Simulation summary

According to HSE06-D3(BJ)//r2SCAN+rVV10, the reaction Mo(NtBu)2(NMe2)* + H2 → MoH(NtBu)(NHtBu)(NMe2)* on amorphous HfO2 surface with 6.7 OH groups per nm² after bis(tert-butylimido)bis(dimethylamido)molybdenum reacts with O-H* to form O-Mo(NtBu)2(NMe2)* and release dimethylamine (surface cell area 2.39 nm²) (remark: not checked against measurements; one patch of a glass that a learned potential made; other bonds change too; the reference surface relaxed to a lower form) has an activation barrier (from the adsorbed state) of 1.48 eV, a transition-state energy (relative to the separated reactants) of 1.38 eV and a reaction energy (from the separated reactants to the adsorbed products) of 0.00 eV.